DFT results

Task: estimate the r2SCAN meta-GGA result for Tl6RuF12 in P-1.
Answer: magnetic moment 0.11 μB/atom

Task: estimate the r2SCAN meta-GGA result for RbTl2NpF8 in I-4m2.
Answer: magnetic moment 0.17 μB/atom

Task: estimate the r2SCAN+rVV10 result for orthorhombic Ce$_2$TlLiS$_4$ in Cmcm.
Answer: magnetic moment 0.00 μB/atom

Q: What does r2SCAN meta-GGA give for CuMg2Ta2O8 in C2/c?
A: The magnetic moment is 0.08 μB/atom.

Task: estimate the r2SCAN meta-GGA result for tetragonal TiCeGe in P4/nmm.
Answer: magnetic moment 0.85 μB/atom

Task: estimate the r2SCAN meta-GGA result for cubic RuCr$_2$V in F$\bar{4}$3m.
Answer: magnetic moment 0.26 μB/atom

Task: estimate the r2SCAN meta-GGA result for LaY2ScO in P4/mmm.
Answer: magnetic moment 0.00 μB/atom

Task: estimate the r2SCAN+rVV10 result for cubic C$_{14}$H$_{24}$Cl$_{12}$MnN$_8$Nb$_6$ in Fm$\bar{3}$m.
Answer: magnetic moment 0.08 μB/atom

Q: What does r2SCAN meta-GGA give for tetragonal Pt$_2$CoFe in I4/mmm?
A: The magnetic moment is 1.50 μB/atom.

Q: What does r2SCAN+U give for KCo(HCO2)3 in P6322?
A: The magnetic moment is 0.00 μB/atom.

Q: What does r2SCAN meta-GGA give for rhombohedral Gd$_2$NaF$_7$ in R$\bar{3}$m?
A: The magnetic moment is 0.00 μB/atom.

Task: estimate the r2SCAN meta-GGA result for tetragonal NiCuS$_2$ in I$\bar{4}$2d.
Answer: magnetic moment 0.00 μB/atom

Q: What does r2SCAN meta-GGA give for Zr5RhCu4 in P4/mmm?
A: The magnetic moment is 0.00 μB/atom.

Q: What does r2SCAN meta-GGA give for orthorhombic CuAg$_2$F$_4$ in Cmmm?
A: The magnetic moment is 0.00 μB/atom.

Task: estimate the r2SCAN+rVV10 result for triclinic AuHgNa$_2$Br$_6$ in P1.
Answer: magnetic moment 0.00 μB/atom

Task: estimate the r2SCAN+U result for tetragonal CoBa$_2$F$_6$ in I4/mmm.
Answer: magnetic moment 0.00 μB/atom